Simulation summary

compound & space group & method & remark & mixing enthalpy with respect to P3m1 Si4Ge3Sn and P3m1 Si4C3Sn [meV per atom] \\
\hline
trigonal Si8GeC5Sn2 & P3m1 & MACE-MPA-0 (machine-learned potential) & doubtful: the cell and its end members may not have kept one structure & 37.22 \\
monoclinic Si4GeC2Sn & Cm & MACE-MPA-0 (machine-learned potential) & - & 121.5 \\